PBEsol predicts that HfTa3B8 (space group P6/mmm) (remark: doubtful) has an energy relative to the composition-weighted average of HfB2 and TaB2 in their P6/mmm forms of -3.349 meV atom⁻¹.